First-principles data

At the AM05 level, C-type lutetium pyrosilicate shows an average electronic part of the relative permittivity of 3.276 and a direction-averaged n(0) of 1.810. In the lab, Lu2Si2O7 (C2/m) shows a refractive index of 1.74 (Ce-doped).